Computed values

Cs2VI3F [Immm, orthorhombic] by MS1 → maximum local spin moment 2.691 μB
CrSbF6 [R-3, rhombohedral], shear strain of +4.5% between the [1-100] and [0001] directions by PBEsol+SOC → maximum local spin moment 2.807 μB, largest absolute orbital contribution to an atom's magnetic moment 0.047 μB
RuAg3 [P-6m2, hexagonal] by r2SCAN+SOC (remark: doubtful) → maximum local spin moment 1.302 μB
MnPtBr6 [R-3, rhombohedral] by r2SCAN meta-GGA (remark: not the ground state) → maximum local spin moment 4.516 μB
Li3GdAs2 [P-3m1, trigonal] by r2SCAN+SOC → maximum local spin moment 6.785 μB, largest absolute orbital contribution to an atom's magnetic moment 0.001 μB
NiYScSiO6 [R3, rhombohedral] by SCAN → maximum local spin moment 1.672 μB
AcCuTeO6 [P312, trigonal], shear strain of +1.2% between the [11-20] and [0001] directions by HSE06 hybrid DFT → maximum local spin moment 1.105 μB, E_strain 0.376 meV per atom, τ 0.735 GPa
Cd2MnI5Cl [Cm, monoclinic], uniaxial [100] strain of +1.5% by rVV10 → maximum local spin moment 4.392 μB, E_strain 0.776 meV per atom, axial stress under uniaxial loading (tensile positive) 0.483 GPa
MgBeCu2F8 [P-1, triclinic] by r2SCAN+SOC → maximum local spin moment 0.794 μB, largest absolute orbital contribution to an atom's magnetic moment 0.051 μB
SrRuTeO6 [P312, trigonal], pressurized to 10 GPa by HSE06 hybrid DFT → maximum local spin moment 1.312 μB
VCl2 [C2/m, monoclinic], shear strain of +4.5% between the [010] and [001] directions by LDA (VWN) → maximum local spin moment 2.405 μB
MgVI4 [R-3m, rhombohedral] by SCAN+rVV10 → maximum local spin moment 2.681 μB
NaTbO2 [I4_1/amd, tetragonal], +0.5% equibiaxial strain in (001) by HSE06 hybrid DFT → maximum local spin moment 5.883 μB
TiWS2Te2 [P-6m2, hexagonal], uniaxial [11-20] strain of +1% by optB88-vdW → maximum local spin moment 0.174 μB
NdInO [P4/nmm, tetragonal] by DFT (PBEsol) → maximum local spin moment 2.963 μB, density of states N(E) averaged over approximately EF ± 0.4 eV 2.143 states/eV per atom, spin polarization around the Fermi energy 81.85 %
LiFeF6 [P312, trigonal], with the lattice vectors of LiRuF6 by GAM → maximum local spin moment 2.623 μB